DFT-r2SCAN run on CaI2 (calcium iodide) (P-62m) finished: crystallographic density Dx = 4.619 g/cc, avg. NN distance rNN = 3.321 Å, unit cell dimension a = 8.592 Å, unit-cell edge length c = 4.957 Å, average distance between Ca and its 9 nearest neighbours = 3.445 Å [experiment: CaI2 (P-3m1): density 4 g/cm³ (298 K)]